[r²SCAN+rVV10] one O atom on free-standing graphene with a V_6 pore formed by removing one hexagonal ring, where it lands: largest opposing on-site moment, absolute value inside the PAW augmentation sphere = 0.57 μB, max. local moment magnitude (PAW sphere) = 0.57 μB
[RPBE-D3(0) on r²SCAN+rVV10 geometries] one HCl molecule on free-standing graphene with a six-atom hole (one ring), dissociated and chemisorbed (remark: one such state, which may not be the lowest): largest opposing on-site moment, absolute value inside the PAW augmentation sphere = 0.51 μB, max. local moment magnitude (PAW sphere) = 0.51 μB
[rev-vdW-DF2 on r²SCAN+rVV10 geometries] one Ar atom on free-standing monolayer 1H-MoS2 with a vacancy of one Mo and three of its S neighbours (cut from the upper face), at the transition state for passing through (remark: the defect has reconstructed, with an atom moved to another site): largest opposing on-site moment, absolute value inside the PAW augmentation sphere = 0.08 μB, max. local moment magnitude (PAW sphere) = 0.08 μB